Calculations on Co1 Pt1 Rh1 Ta1 (No. 47) with DFT (PBEsol) yield an average volume per atom of 14 Å³/atom.
With DFT (r2SCAN), we obtain for Cu2 Mn1 S1 Se3 Si1 (No. 8) an average volume per atom of 21 Å³/atom.